DFT results

compound & symmetry & case & functional & remark & result \\
\hline
AlGa2InSb4 & P-42m & +2% biaxial (001) strain at constant perpendicular cell length & r²SCAN & without LO-TO splitting & highest phonon wavenumber at q = 0 (without LO–TO splitting) 292 1/cm \\
SnBi2CaO6 & R3 & - & r²SCAN & - & calculated bandgap energy 3.50 eV \\
XeF2 & I4/mmm & at 4 GPa & DSH+SOC & - & calculated direct band gap 5.914 eV \\
chalcopyrite ZnGeAs2 & - & ε_biax = +1.2% in the (110) plane & PET-OMat-S (machine-learned potential) & - & lowest optical-branch frequency at the BZ center (negative for an imaginary mode) 73.40 1/cm \\